First-principles data

compound  symmetry  system  functional  result
HfNbWC3  P3m1, No. 156  (11-20)-oriented surface, d_slab = 9.5 Å  DFT (r2SCAN)  calculated electronic band gap 0.00 eV
TiCo2Ni  P4/mmm, No. 123  neutral nickel vacancy, supercell of 32 atoms  PBEsol+DMFT  largest paramagnetic-state d-shell local moment at long times 0.572 Bohr magnetons; largest instantaneous d-shell magnetic moment 1.620 Bohr magnetons